DFT results

r2SCAN ΔSCF on HSE06 geometries gives a Zn atom (bonded to 4 O at 1.93 to 2.03 Å; 2.7 Å from the defect's centre; 0.3 Å into the amorphous HfO2 from the interface) at an O vacancy (charge +2; 2.0 Å into the amorphous InGaZn4O7 from the interface) in a stack of amorphous InGaZn4O7 capped with amorphous HfO2 (remark: atoms' shifts narrowly missed their lab check; one small model of the interface; includes a wider rearrangement of the stack; atoms move off their sites) a defect-induced shift in the Zn 2p binding energy of the same atom of 0.41 eV. HSE06 ΔSCF on r2SCAN geometries gives a Zn atom (neighbours O at 2.00, 2.02, 2.04 and 2.08 Å; nearest metal Zn at 2.76 Å) in amorphous InZnO_x (In/Zn = 1/1) (quenched structure 6, no defects) (remark: not checked against measurements; a learned potential made the glass) a Zn 2p core-level shift (CLS) from the mean Zn binding energy in the pristine film of 0.41 eV.